DFT results

Task: estimate the Stillinger-Weber (force field) result for ordered Cd0.75Zn0.25S0.5Te0.5 [R3m, No. 160].
Answer: bulk modulus 54 GPa

Q: What does PBEsol give for LuScV2O8 [I-4m2]?
A: The bulk modulus is 152 GPa.

Q: What does rVV10 give for HgCPN [P21/m, No. 11]?
A: The bulk modulus is 19 GPa.

Q: What does rVV10 give for ReSeTe [Pm, No. 6]?
A: The bulk modulus is 44 GPa.

Task: estimate the LDA result for CaCdBr2 [R-3m, No. 166].
Answer: bulk modulus 14 GPa

Q: What does MACE-MPA-0 (machine-learned potential) give for HfTiNbGe [P4mm]?
A: The bulk modulus is 142 GPa.

Task: estimate the PET-OMAD-S (machine-learned potential) result for HfAg [Pmma, No. 51].
Answer: bulk modulus 121 GPa

Task: estimate the PBEsol result for ordered BaZr0.5Hf0.5O3 [P4/mmm, No. 123].
Answer: bulk modulus 169 GPa